We ran HSE on a Si atom (bonded to 3 N at 1.71 to 1.75 Å; 1.8 Å from the defect's centre; 1.6 Å into the amorphous Si3N4 from the interface at the metal face (0001) of Al0.25Ga0.75N) at an N vacancy (charge +1; 1.2 Å into the amorphous Si3N4 from the interface at the metal face (0001) of Al0.25Ga0.75N) in a stack of Si₃N₄/Al₀.₂₅Ga₀.₇₅N (polar faces) (remark: one small model of the interface) and found that its Si IAO charge (ground state) is 1.24 e.
When a Si atom (bonded to 2 O at 1.62 to 1.68 Å, 1 C at 1.94 Å and 1 Si at 2.43 Å; 1.3 Å from the defect's centre; 0.6 Å into the amorphous SiO2 from the interface) at an O vacancy (charge 0; 0.6 Å into the amorphous SiO2 from the interface) in a stack of SiO₂ on (112̄0) 4H-SiC is calculated with HSE (remark: one small model of the interface), the Si IAO charge (ground state) is 1.23 e.